Simulation summary

formula & system & theory & remark & result \\
\hline
a-SiO2 with 4.1 surface OH sites per nm² & band of the Hf-N stretch of N bonded to two C and Hf (mixed with the N-C stretch of CH2 bonded to C and N; the 2nd highest in wavenumber of 3 such; one mode per cell) at the reacting site after the step O-H* + Hf(NEtMe)4 → O-Hf(NEtMe)3* + HNEtMe, lateral cell size 1.5 nm² & r2SCAN+rVV10 & one small patch, and a learned potential made the glass; the product may have lower forms & average length of the stretching bonds 2.017 Å; k∥ (Cartesian, interatomic, along the bond) 19.2 eV/Å²; contribution of the assigned motion to the band 34 % \\
pristine Mo(110) & band of the C-C stretch of CH bonded to two C, Mo and Pt (mixed with the bend of CH bonded to two C and three Mo; skeletal bend at CH bonded to two C and three Mo; the lower in wavenumber of 2 such; one mode per cell) at the reacting site after the step Pt(MeCp)Me3 → Pt(MeCp)Me2* + Me*, lateral cell size 1.1 nm² & r2SCAN+rVV10 & other bonds also changed, which the equation doesn't show; the product may have lower forms & average length of the stretching bonds 1.565 Å; k∥ (Cartesian, interatomic, along the bond) 8.2 eV/Å²; contribution of the assigned motion to the band 28 % \\
(2×1)-reconstructed Si(100) surface with each dimer capped by one NH2 and one H and all NH2 on the same side of the row & band of the Si-N stretch of NH2 bonded to Hf and Si (one mode per cell) at the reacting site after the step N-H* + Hf(NEtMe)4 → N-Hf(NEtMe)3* + HNEtMe, lateral cell size 1.2 nm² & rev-vdW-DF2 & the product may have lower forms & average length of the stretching bonds 1.812 Å \\
hydroxyl-terminated monoclinic HfO2(-111) with 2.3 terminal and 2.3 bridged OH per nm² & band of the C-H stretch of CH2 bonded to Al and C (the lower in wavenumber of 2 such; one mode per cell) at the reacting site after the step O-H* + AlEt3 → O-AlEt2* + C2H6, lateral cell size 1.3 nm² & r2SCAN+rVV10 & the product may have lower forms & average length of the stretching bonds 1.108 Å; k∥ (Cartesian, interatomic, along the bond) 26.1 eV/Å² \\
pristine Ru(0001) & band of the Al-O stretch of O bonded to Al, C and Ru (one mode per cell) at the reacting site after the step AlMe2(OiPr) → AlMe(OiPr)* + Me*, lateral cell size 1.0 nm² & DFT (PBEsol) & the product may have lower forms & average length of the stretching bonds 1.822 Å \\
bare Ir(111) & band of the Ge-H stretch of GeH3 bonded to Ir (2 modes per cell) at the reacting site after the step GeH4 → GeH3* + H*, 1.0 nm² cell & r2SCAN+rVV10 & the product may have lower forms & average length of the stretching bonds 1.537 Å; k∥ (Cartesian, interatomic, along the bond) 14.8 eV/Å² \\
surface-hydroxylated α-Al2O3(0001) with bridge-bonded OH at an areal density of 15.3 nm⁻² & band of the symmetric Hf-O stretch of O bonded to C and Hf (mixed with the motion of the slab's own bonds; one mode per cell) at the reacting site after the step O-H* + Hf(OMe)4 → O-Hf(OMe)3* + MeOH, lateral cell size 1.4 nm² & r2SCAN+rVV10 & the product may have lower forms & average length of the stretching bonds 2.007 Å; k∥ (Cartesian, interatomic, along the bond) 13.9 eV/Å² \\
a-InGaZnO4 with 6.9 surface OH sites per nm² & band of the O-H stretch of hydrogen-bonded OH bonded to Ga and In (one mode per cell) at the reacting site before the step O-GaMe2* + H2O → O-GaMe(OH)* + CH4 (earlier: GaMe3 binds at O-H and loses Me as CH4), lateral cell size 1.2 nm² & DFT (PBEsol) & one small patch, and a learned potential made the glass & average length of the stretching bonds 1.002 Å \\
bare (10-10) surface of AlN & band of the Al-O stretch of O bonded to Al and Mo (mixed with the Mo-O stretch of O bonded to Al and Mo; one mode per cell) at the reacting site after the step MoO2Cl2 → MoO2Cl* + Cl*, lateral cell size 0.9 nm² & r2SCAN+rVV10 & the product may have lower forms & average length of the stretching bonds 1.758 Å; k∥ (Cartesian, interatomic, along the bond) 14.5 eV/Å²; contribution of the assigned motion to the band 51 % \\
pristine Rh(111) & band of the Rh-F stretch of F bonded to Mo and Rh (mixed with the skeletal bend at Mo bonded to five F and three Rh; 2 modes per cell) at the reacting site after the step MoF6 → MoF5* + F*, lateral cell size 1.0 nm² & r2SCAN+rVV10 & the product may have lower forms & average length of the stretching bonds 2.230 Å; k∥ (Cartesian, interatomic, along the bond) 1.5 eV/Å²; contribution of the assigned motion to the band 53 % \\
(10-10) surface of GaN with one NH2 group bonded to each outermost gallium and one hydrogen atom to each outermost nitrogen & band of the antisymmetric C-H stretch of CH3 bonded to Si (6 modes per cell) at the reacting site after the step N-H* + SiMe3(NMe2) → N-SiMe3* + HNMe2, lateral cell size 1.0 nm² & r2SCAN+rVV10 & the product may have lower forms & average length of the stretching bonds 1.095 Å; k∥ (Cartesian, interatomic, along the bond) 29.9 eV/Å² \\
(0001)-oriented β-Si3N4 with 6.0 NH2 and 6.0 NH surface species per nm² & band of the symmetric N-H stretch of NH2 bonded to Si (one mode per cell) at the reacting site before the step N-H* + N-HfCl3* → (N)2HfCl2* + HCl (earlier: HfCl4 binds at N-H and loses Cl as HCl), lateral cell size 1.5 nm² & r2SCAN+rVV10 & - & average length of the stretching bonds 1.008 Å; k∥ (Cartesian, interatomic, along the bond) 43.0 eV/Å² \\